Calculated properties

crystal; symmetry; system; theory; result; experimental value
HfGeSi₄N₈; Pm; -; PET-OMAD-S (machine-learned potential); average volume per atom 12 A^3/atom; -
diamond cubic Si; Fd-3m; -; HSE06@PBE; calculated energy band gap 1.2 eV; band gap = 1.1 eV (bulk)
KLaTi₂O₆; P4/mmm; -; DFT (LDA); "unit cell dimension a 3.849 Å; length of lattice vector c 7.742 Å"; -
Ga₄N₂PAs; P3m1; -; DFT-PBEsol; DOS near EF (about ±0.4 eV) 0.078 states/eV per atom; -
WV₆N₇; R-3; neutral N self-interstitial (Nᵢ), supercell size: 28 atoms, reference: pure elements; DFT-PBEsol; formation energy E_f 4.1 eV; -
Nb₂CN; P4/mmm; -; rev-vdW-DF2; calculated energy band gap 0.0 eV; -
pyrite-type palladium disulfide; -; -; PET-OMat-S (machine-learned potential); formation energy per atom -0.2 eV per atom; PdS2 (Pbca): formation enthalpy = -81.2 kJ/mol (298 K)
alpha-Zr; P63/mmc; (0001) surface, 7.8 Å film; EAM (force field); surface energy 1.5 J/m2; Zr (α (hcp), P63/mmc): mean surface energy = 1.9 J/m²